Computed values

* gaseous V(SiMe3)Cl3, name: trichloro(trimethylsilyl)vanadium: ωB97M-V//ωB97X-D3(BJ) weight of V-centered 3d orbitals in the vertical-ionization hole orbital 82 %, weight of Cl-centered 3p orbitals in the vertical-ionization hole orbital 15 %, hole-orbital RMS radius (vertical ionisation) 1.2 Å